First-principles data

Crystal, Symmetry, Case, Functional, Remark, Result
Ga2AlN2As, P3m1, "substitutional Si on the Al site (Si_Al) (3-fold site), 1 in every 6 substituted", hybrid DFT (HSE06), -, density of states within about 0.4 eV of the Fermi level 0.117 states/eV per atom
rhombohedral Sb, R-3m, "Pd substituting for Sb, 1 in 32", HISS, -, density of states within about 0.4 eV of the Fermi level 0.238 states/eV per atom
ScZrRuCo, P4mm, "La substituting for Sc, 1 in 8", DFT (r2SCAN), -, density of states within about 0.4 eV of the Fermi level 0.428 states/eV per atom; spin polarisation near the Fermi level 22.43 %; net spin moment of the cell 4.396 μB; largest spin moment on one atom 1.314 μB
Pt2Sn, I4/mmm, "substitutional Pd on the Pt site (Pd_Pt), 1 in every 16 substituted", DFT (r2SCAN), -, density of states within about 0.4 eV of the Fermi level 0.337 states/eV per atom
Nb2Cr, I4/mmm, "neutral B interstitial, 27-atom cell", DFT (r2SCAN), -, density of states within about 0.4 eV of the Fermi level 0.919 states/eV per atom
Nb2Ni2GeSi, P4mm, -, AM05, -, density of states within about 0.4 eV of the Fermi level 0.706 states/eV per atom
Cu3SbSe4, I-42m, "Pb substituting for Cu (site 2 of 2), 16.7% Pb", hybrid DFT (HSE06), -, density of states within about 0.4 eV of the Fermi level 0.244 states/eV per atom
W2MoAl8, C2/m, -, r2SCAN+SOC, "doubtful: the average over energy may be far from the value at the Fermi level itself, and can even change the other way", density of states within about 0.4 eV of the Fermi level 0.195 states/eV per atom
NbCo6Al5, Cmmm, "neutral Co vacancy (next to 7 Al, 6 Co and 1 Nb), 36-atom cell", DFT (r2SCAN), -, density of states within about 0.4 eV of the Fermi level 0.404 states/eV per atom; spin polarisation near the Fermi level 33.01 %; net spin moment of the cell 7 μB; largest spin moment on one atom 0.790 μB
Hf4Ti2Al3C3, C2/c, "Ge substituting for C (site 2 of 2), 1 in 6", DFT (PBEsol), -, density of states within about 0.4 eV of the Fermi level 0.437 states/eV per atom
Ti2WMoC3, P1, "Hf substituting for Ti (site 2 of 2), 1 in 8", DFT (r2SCAN), -, density of states within about 0.4 eV of the Fermi level 0.352 states/eV per atom
Y3Fe2B2N3, I4/mmm, "neutral Fe monovacancy (V_Fe), 50 atoms per supercell", hybrid DFT (HSE06), -, density of states within about 0.4 eV of the Fermi level 0.160 states/eV per atom; spin polarisation near the Fermi level 5.35 %; net spin moment of the cell 18.09 μB; largest spin moment on one atom 2.692 μB